crystal & space group & system & functional & remark & result \\
\hline
cubic diamond (C) & - & B-vacancy complex, charge 0, spin 1/2, about Cs symmetry, nucleus: C with 4 C at 1.54 to 1.56 Å, 2.44 Å from the atom with the most spin, mean of 2 alike, the lower in isotropic coupling's size of 2 such & PBEsol on HSE06 geometries & may be spin-contaminated & isotropic ¹³C hyperfine coupling a 19.5 MHz; axial ¹³C hyperfine coupling b (A∥ = a + 2b) 3.23 MHz; net spin on the atom (in its Voronoi cell) 0.025 electrons \\
Si-I & - & substitutional N, net spin 1 μB at charge 0 and 0 μB at charge -1 & DD-r2SCAN & - & transition level above valence band (0/-1) 0.93 eV; transition level below conduction band (0/-1) 0.21 eV \\
AlAgLi2 & F-43m & (110) top surface, current along [1-10], single crystal with fully diffuse surfaces & r2SCAN + a Boltzmann size-effect model & not checked against measurements; its bulk resistivity comes from a calculation that missed its lab check & square-wire resistivity at 295 K (5 nm wide) 25.0 μΩ cm; square-wire resistivity at 295 K (10 nm wide) 15.5 μΩ cm; square-wire resistivity at 295 K (20 nm wide) 10.8 μΩ cm \\
free pair of neutral helium and molybdenum atoms & - & lowest electronic state found, spin-unrestricted & scalar-relativistic r2SCAN & - & expectation value of S² (0.07 Å apart) 6.00; expectation value of S² (0.1 Å apart) 6.00; expectation value of S² (0.125 Å apart) 6.00; expectation value of S² (0.15 Å apart) 6.00; expectation value of S² (0.2 Å apart) 6.00; expectation value of S² (0.25 Å apart) 6.00 \\
Ir & Fm-3m & in shear on (110) along [001], other stresses relaxed & DFT (r2SCAN) & - & shear modulus (at small strain) 278 GPa \\
amorphous-phase Ga2O3 & - & Ga atom (with a share of the trapped electrons; neighbours O at 1.86, 1.92 and 1.94 Å; nearest metal Ga at 2.41 Å; 2.48 Å from the defect) at interstitial H (charge -1; as a hydroxyl; nearest metals Ga at 2.5 Å, Ga at 2.6 Å, Ga at 2.6 Å, Ga at 2.7 Å and Ga at 3.0 Å) & HSE06 ΔSCF on r2SCAN geometries & not checked against measurements; a learned potential made the glass; metals trap two of the electrons, and in HSE06 such forms are almost never as stable as charge +1; without the cell's charged background, about 0.2 eV higher per unit of positive charge & core-level Ga 2p binding-energy shift (relative to its element's mean in the defect-free film) -0.46 eV \\
hydroxylated α-cristobalite SiO2(101) with 4.9 single silanols per nm² & - & reaction O-Si(OEt)3* → O-Si(OH)(OEt)2* + CH2=CH2 (alkene elimination; following O-H* + Si(OEt)4 → O-Si(OEt)3* + EtOH; the grafted Si is bonded to one O of the surface), 1.63 nm² cell & rev-vdW-DF2//r2SCAN+rVV10 & not checked against measurements & reaction energy (to the separated products) 0.97 eV; reaction energy (to the separated products, at the best site found) 0.82 eV; reaction energy (to the adsorbed products, before desorption) 0.65 eV; desorption energy of the gaseous product 0.31 eV \\
Co on Mo's site in free-standing monolayer 2H-MoSe2 & - & - & hybrid DFT (HSE06) & a charge is only barely stable; such values missed their lab check & transition level above valence band (-1/-2) 1.93 eV; transition level below conduction band (-1/-2) 0.04 eV; transition level relative to the vacuum level (-1/-2) -3.79 eV \\
slab model of the orthorhombic Pca21 ZrO2 (111) surface (free-standing, 5 cation layers) & - & polar axis c, at +1.5% biaxial strain, bare & r2SCAN on r2SCAN+rVV10 geometries & not checked against measurements & energy of the equally strained crystal that it was cut from relative to the bulk monoclinic (P21/c) phase without strain 60.7 meV per cation; vacuum level at the polarization's positive face minus that at its negative face -1.19 eV \\
Ni(CO)4* on Si-terminated NiSi2(111) & - & - & detailed balance with unit sticking on rev-vdW-DF2 & this method missed its lab check on binding energies & log10 of the desorption rate constant in s⁻¹ (200 °C) 12.7; log10 of the desorption rate constant in s⁻¹ (300 °C) 13.2; log10 of the desorption rate constant in s⁻¹ (400 °C) 13.5 \\
an extra Li atom in amorphous Y2Si2O7 & - & charge +1, Fermi level at mid-gap, mean over cells' lowest sites & HSE06 on r2SCAN geometries & not checked against measurements; a learned potential made the glass; the glass settled further in some cells & solution energy (against a free Li atom) -3.95 eV \\
In-Nb co-doped m-ZrO2 (P21/c), 12.5 cat% In and 12.5 cat% Nb & - & stress-free, one quasi-random Zr24In4Nb4O64 cell & DFT (LDA) & - & mean static permittivity (at fixed strain) 20.8; lowest principal static permittivity (at fixed strain) 16.6; middle principal static permittivity (at fixed strain) 22.2; highest principal static permittivity (at fixed strain) 23.6 \\